Computed values

DFT-LDA run on NaFeAs (sodium iron arsenide) (No. 129), neutral vacant Fe site (VFe), relative to the pure elements, supercell of 24 atoms (remark: doubtful) finished: E_form = 0.93 eV
GGA-PBE run on FePt (iron platinum), (110)-oriented slab, slab thickness of about 8 Å finished: density of states within about 0.2 eV of the Fermi energy = 1.088 states/eV per atom, spin polarization ratio near the Fermi energy = -51.80 %, max. atomic spin moment ms = 3.044 Bohr magnetons
GGA-PBEsol run on Pt2Ni2SiGe3 (I4mm) finished: crystal density = 11.16 g/cc, mean NN distance = 2.437 Å, unit-cell parameter a = 4.748 Å, length of lattice vector c = 9.948 Å, mean Si–neighbor distance (10 nearest neighbors) = 2.655 Å, mean Ge–neighbor distance (10 nearest neighbors) = 2.660 Å
SevenNet-l3i5 (machine-learned potential) run on ordered Zr0.2Ti0.8N (No. 71) finished: polycrystalline shear modulus in the Voigt-Reuss-Hill approximation = 140.9 GPa, VRH Young's modulus = 362.2 GPa